Simulation summary

Formula & Symmetry & System & Method & Remark & Result \\
\hline
Pd$_{8}$InAl$_{2}$ & C2/m & (100) surface plane, d$_{slab}$ = 6.4 Å & PBEsol & - & electronic DOS in a window of about ±0.2 eV centered on the Fermi energy 0.513 states/eV per atom \\
Au$_{6}$Sn$_{3}$Bi & Cmc2$_{1}$ & (010) surface plane, d$_{slab}$ = 10.8 Å & LDA & doubtful & electronic DOS in a window of about ±0.2 eV centered on the Fermi energy 0.274 states/eV per atom \\
AgCu$_{8}$ & R$\bar{3}$ & (0001) surface plane, d$_{slab}$ = 18.8 Å & BLYP & - & electronic DOS in a window of about ±0.2 eV centered on the Fermi energy 0.295 states/eV per atom \\
Mg$_{7}$In$_{2}$ & P$\bar{3}$1m & (0001) surface plane, d$_{slab}$ = 7.8 Å & r2SCAN & - & electronic DOS in a window of about ±0.2 eV centered on the Fermi energy 0.503 states/eV per atom \\
Co$_{4}$Pt$_{5}$Ni & P4/mmm & - & GAM & - & electronic DOS in a window of about ±0.2 eV centered on the Fermi energy 1.128 states/eV per atom; spin polarization near E$_{F}$ -72.22 %; max. atomic spin moment m$_{s}$ 2.099 μB \\
Y3PtZn2 & P-3m1 & - & r2SCAN+SOC & - & electronic DOS in a window of about ±0.2 eV centered on the Fermi energy 0.567 states/eV per atom \\
Ti$_{2}$WCo$_{3}$Ge$_{3}$ & Amm2 & - & PBEsol & - & electronic DOS in a window of about ±0.2 eV centered on the Fermi energy 0.747 states/eV per atom; spin polarization near E$_{F}$ -3.84 %; polycrystalline shear modulus in the Voigt-Reuss-Hill approximation 95.98 GPa; isotropic Young's modulus in the Voigt–Reuss–Hill (VRH) scheme 249.8 GPa; max. atomic spin moment m$_{s}$ 0.359 μB; ν$_{VRH}$ 0.301 \\
ScZrRuAg & P4mm & (110) surface plane, d$_{slab}$ = 9.0 Å & r2SCAN & - & electronic DOS in a window of about ±0.2 eV centered on the Fermi energy 0.657 states/eV per atom \\
VCo3Ga2 & P4/mmm & (110) surface, 3.8 Å film & r2SCAN & doubtful & electronic DOS in a window of about ±0.2 eV centered on the Fermi energy 0.719 states/eV per atom; spin polarization near E$_{F}$ -14.53 %; max. atomic spin moment m$_{s}$ 1.732 μB \\
Mn$_{2}$FeCo & - & slab cut parallel to the (11$\bar{2}$0) plane, around 7 Å in thickness & LDA & doubtful & electronic DOS in a window of about ±0.2 eV centered on the Fermi energy 1.443 states/eV per atom; spin polarization near E$_{F}$ -1.94 %; max. atomic spin moment m$_{s}$ 3.386 μB \\
HfNiP & Pnma & (010) surface plane, d$_{slab}$ = 5.5 Å & rev-vdW-DF2 & - & electronic DOS in a window of about ±0.2 eV centered on the Fermi energy 0.813 states/eV per atom \\
K2BF6 & Cm & (010) surface, 7.8 Å film & r2SCAN & - & electronic DOS in a window of about ±0.2 eV centered on the Fermi energy 0.613 states/eV per atom \\
FePt4 & R-3m & - & MS-PBEl & - & electronic DOS in a window of about ±0.2 eV centered on the Fermi energy 1.023 states/eV per atom; spin polarization near E$_{F}$ -2.88 %; max. atomic spin moment m$_{s}$ 3.154 μB \\
Y$_{2}$Rh$_{2}$Zn & C2/c & (100) surface plane, d$_{slab}$ = 14.3 Å & PBEsol & - & electronic DOS in a window of about ±0.2 eV centered on the Fermi energy 0.569 states/eV per atom \\
HfAuCuIn & F$\bar{4}$3m & (110) surface plane, d$_{slab}$ = 4.6 Å & mTASK & - & electronic DOS in a window of about ±0.2 eV centered on the Fermi energy 0.521 states/eV per atom \\
Nb$_{5}$Mn$_{4}$Ru & P4/mmm & (110) surface plane, d$_{slab}$ = 4.3 Å & HISS & - & electronic DOS in a window of about ±0.2 eV centered on the Fermi energy 0.486 states/eV per atom; spin polarization near E$_{F}$ -25.76 %; max. atomic spin moment m$_{s}$ 3.673 μB \\
rock-salt indium arsenide & Fm$\bar{3}$m & - & PBEsol & - & electronic DOS in a window of about ±0.2 eV centered on the Fermi energy 0.567 states/eV per atom; mean carrier speed at the Fermi energy 8.502 10⁵ m/s \\
Ti$_{2}$NbRu$_{3}$ & P4/mmm & (101) surface plane, d$_{slab}$ = 8.7 Å & r2SCAN & - & electronic DOS in a window of about ±0.2 eV centered on the Fermi energy 0.645 states/eV per atom \\
Ag$_{2}$AuIn & P3m1 & (11$\bar{2}$0) surface plane, d$_{slab}$ = 4.5 Å & WC & doubtful & electronic DOS in a window of about ±0.2 eV centered on the Fermi energy 0.418 states/eV per atom \\
Ca$_{2}$Pt$_{2}$In & C2/c & (100) surface plane, d$_{slab}$ = 19.3 Å & HSE06 & - & electronic DOS in a window of about ±0.2 eV centered on the Fermi energy 0.345 states/eV per atom \\
TaMo8 & I4/mmm & (110) surface, 6.7 Å film & r2SCAN & - & electronic DOS in a window of about ±0.2 eV centered on the Fermi energy 0.914 states/eV per atom \\
BaCuO2 & P3121 & (10-10) surface, 16.3 Å film & OFR2 & - & electronic DOS in a window of about ±0.2 eV centered on the Fermi energy 0.501 states/eV per atom \\
Hf$_{2}$S$_{3}$ & C2/m & (010) surface plane, d$_{slab}$ = 5.3 Å & WC & - & electronic DOS in a window of about ±0.2 eV centered on the Fermi energy 0.513 states/eV per atom \\
Ru$_{2}$Ir & P$\bar{3}$m1 & (10$\bar{1}$0) surface plane, d$_{slab}$ = 9.4 Å & r2SCAN & - & electronic DOS in a window of about ±0.2 eV centered on the Fermi energy 1.284 states/eV per atom \\
FeB-type zirconium monogermanide & - & (001) surface plane, d$_{slab}$ = 8.1 Å & HSE06 & - & electronic DOS in a window of about ±0.2 eV centered on the Fermi energy 0.427 states/eV per atom \\
YNi4Ga2Al & R-3m & - & TM & - & electronic DOS in a window of about ±0.2 eV centered on the Fermi energy 0.486 states/eV per atom \\
Mg6Bi2N & Fm-3m & (111) surface, 10.4 Å film & PBEsol & - & electronic DOS in a window of about ±0.2 eV centered on the Fermi energy 0.217 states/eV per atom \\
La$_{2}$ScZn & P4mm & - & HSE06 & - & electronic DOS in a window of about ±0.2 eV centered on the Fermi energy 0.891 states/eV per atom; mean carrier speed at the Fermi energy 3.813 10⁵ m/s \\
TaTi2O6 & P-31m & (11-20) surface, 7.4 Å film & r2SCAN & - & electronic DOS in a window of about ±0.2 eV centered on the Fermi energy 0.210 states/eV per atom; spin polarization near E$_{F}$ 92.93 %; max. atomic spin moment m$_{s}$ 0.735 μB \\
CaTiIr$_{2}$Ge & I$\bar{4}$m2 & (100) surface plane, d$_{slab}$ = 6.0 Å & HSE12s & - & electronic DOS in a window of about ±0.2 eV centered on the Fermi energy 0.373 states/eV per atom \\
MnPd4Cu4 & I4/mmm & (110) surface, 11.1 Å film & HSE06 & - & electronic DOS in a window of about ±0.2 eV centered on the Fermi energy 0.240 states/eV per atom; spin polarization near E$_{F}$ -11.18 %; max. atomic spin moment m$_{s}$ 4.257 μB \\
Ti$_{3}$GaAl$_{2}$ & C2/m & - & PBEsol & - & electronic DOS in a window of about ±0.2 eV centered on the Fermi energy 0.857 states/eV per atom \\